DFT results

| compound | symmetry | theory | heat of formation [eV per atom] |
|---|---|---|---|
| monoclinic Sr6PS2Br3 | #12 | r²SCAN+rVV10 | -2.00 |
| VNiPt2 | I4/mmm | r²SCAN | -0.50 |
| triclinic CsTiSn2Cl8 | #2 | r²SCAN+U+rVV10 | -1.55 |
| tetragonal Ti2RuPt | #123 | r²SCAN | -0.82 |